1. HZO (No. 7), aluminum incorporated on the hafnium sublattice, polar orthorhombic phase, Hf and Zr in alternate (001) planes, charge 0, spin 1/2, about C1 symmetry, nucleus: O with 2 Hf at 2.01 to 2.23 Å and 1 Zr at 2.17 Å, 2.67 Å from the atom with the most spin: r²SCAN on HSE06 geometries (remark: a lower, rearranged state exists) eQV_zz/h at the ¹⁷O nucleus 1.64 MHz, net unpaired spin inside the atomic Voronoi polyhedron 0.071 electrons
2. Ni3Al (Pm-3m), B migration by the interstitial mechanism: r²SCAN + harmonic transition-state theory (remark: not checked against measurements; run without spin, though r2SCAN would give the crystal moments) log₁₀ D (D in m²/s) at 100 °C -39.1, log₁₀ D (D in m²/s) at 400 °C -24.1, log₁₀ D (D in m²/s) at 800 °C -17.1, diffusion E$_{a}$ (local Arrhenius slope, 400 °C) 2.51 eV, log10 of the diffusion pre-exponential factor D$_{0}$ (m²/s) at 400 °C -5.3
3. gaseous GaH3(SMe2), name: (dimethyl sulfide)trihydridogallium: binary-encounter-Bethe (BEB) theory on Hartree-Fock orbitals with an ωB97M-V threshold (remark: not checked against measurements) total ionization cross section at an incident electron energy of 10 eV 0.0237 Å², total ionization cross section at an incident electron energy of 12 eV 0.729 Å², total ionization cross section at an incident electron energy of 15 eV 2.21 Å², total ionization cross section at an incident electron energy of 20 eV 5.16 Å², total ionization cross section at an incident electron energy of 30 eV 9.40 Å², total ionization cross section at an incident electron energy of 50 eV 12.7 Å²
4. the bcc Ta(110) / fcc Ir(111) junction, listed from the bottom up, matched at 5:6 surface cells, strained by up to 0.6%, each crystal's close-packed rows turned from the last one's by 19°: r²SCAN + Landauer transport (remark: this method missed its lab check; an idealized interface) ASR (area-specific resistance) 0.793 fΩ m², mean electron reflection probability for incidence from the lower Ta 56.5 %, 1 − T̄ for electrons incident from the upper Ir (T̄ = mean transmission probability) 60.9 %, Landauer conductance divided by cross-sectional area 0.7399 ×10¹⁵ S/m²
5. IGZO (No. 10), complex formed by aluminum incorporated on the gallium sublattice and interstitial oxygen, Ga and Zn ordered in rows, charge +1, spin 1/2, about Cs symmetry, nucleus: O with 1 O at 1.31 Å, 1 Al at 1.95 Å and 1 In at 2.36 Å, part of the defect and with the most spin: r²SCAN on HSE06 geometries (remark: in a test radical the isotropic part was over 25% off the all-electron value) ¹⁷O isotropic hyperfine coupling constant -57.4 MHz, ¹⁷O anisotropic HFCC A$_{aniso}$ (A∥ = A$_{iso}$ + 2A_aniso) -76.7 MHz
6. gas-phase dissociative ionization e⁻ + Ir(acac)(C2H4) → Ir(acac)⁺ + C2H4 + 2 e⁻, acac: acetylacetonato: r²SCAN-D4//ωB97X-D3(BJ) (remark: not checked against measurements) reaction threshold energy from thermochemistry at 0 K 9.46 eV
7. amorphous indium gallium zinc oxide with an atomic ratio of In:Ga:Zn = 4:2:3, O atom (bonded to 3 In; 2.61 Å from the defect) at an O vacancy holding two H (charge +2; as one H on metal and a hydroxyl; the missing O was bonded to 3 In; nearest metals In at 2.0 Å, In at 2.2 Å, In at 2.2 Å, Ga at 3.0 Å and Zn at 3.1 Å): HSE06 on r²SCAN geometries (remark: such values missed their lab check; a learned potential made the glass) nuclear quadrupole coupling constant C_Q of ¹⁷O 6.10 MHz
8. the aqueous equilibrium [Pb(NO3)(H2O)4]⁺ + NO3⁻ ⇌ [Pb(NO3)2(H2O)2] + 2 H2O, ligand, in any protonation state: nitrate: LC-ωPBE-D3(BJ)/SMD//B3LYP-D4 with no outer waters (remark: the same calculation in ωB97M-V/SMD missed its lab check; the method's mean absolute error on like measurements is 8.8 log units; a structure keeps a stray imaginary mode) log10 K$_{assoc}$ at T = 25 °C 5.0
9. added copper atom in amorphous SiOₓ at x = 1.75, q = +2 e, Fermi level in mid-gap, arithmetic mean over the global-minimum sites of the cells: HSE06 on r²SCAN geometries (remark: not checked against measurements; the glass is a bond-switching model; charge or spin leaves the guest in some cells; an electronic state is unsure) solution energy relative to a free Cu atom 2.59 eV
10. amorphous In-Ga-Zn oxide (In:Ga:Zn = 1:3:2), Ga atom (with a share of the trapped electrons; neighbours O at 1.86, 1.87 and 1.89 Å; nearest metal Ga at 2.40 Å; 2.95 Å from the defect) at interstitial H (charge -1; as a hydroxyl; nearest metals Zn at 2.6 Å, In at 2.6 Å, In at 2.7 Å, Ga at 3.0 Å and Ga at 3.1 Å): r²SCAN (remark: not checked against measurements; a learned potential made the glass; metals trap two of the electrons, and in HSE06 such forms are almost never as stable as charge +1; without the cell's charged background, about 0.2 eV higher per unit of positive charge; with the core hole its sign may differ) initial-state Ga 1s core-level shift (CLS) from the mean Ga binding energy in the defect-free film -0.19 eV, initial-state Ga 1s core-level shift (CLS) from the same atom's binding energy in the pristine structure -0.19 eV
11. Hf$_{0.5}$Zr$_{0.5}$O$_{2}$ + 6.25 at.% Si (cation basis), orthorhombic Pbca, antipolar, epitaxially strained to the (001) plane of the polar phase at 0% biaxial strain, in its own lowest-energy orientation, single Hf$_{15}$Zr$_{15}$Si$_{2}$O$_{64}$ SQS: PBEsol (remark: not checked against measurements; the monoclinic phase is strongly distorted) total energy referenced to the monoclinic film 64.5 meV per formula unit
12. zinc-blende GaAs (F-43m), Cu on Ga's site, charge -2, no free-carrier scattering, 1e20 defects/cm³: HSE06 (partly with r²SCAN force constants) + T-matrix and Boltzmann transport (remark: the same calculation in r2SCAN missed its lab check on dopants that give free carriers; the change in the bonds probably reaches beyond the atoms calculated) average defect scattering rate of 0.5 THz phonons from mass contrast alone 8.2e-05 ns⁻¹, average defect scattering rate of 1 THz phonons from mass contrast alone 0.0016 ns⁻¹, average defect scattering rate of 1.5 THz phonons from mass contrast alone 0.012 ns⁻¹, average defect scattering rate of 2 THz phonons from mass contrast alone 0.095 ns⁻¹, average defect scattering rate of 3 THz phonons from mass contrast alone 0.39 ns⁻¹, average defect scattering rate of 4 THz phonons from mass contrast alone 0.057 ns⁻¹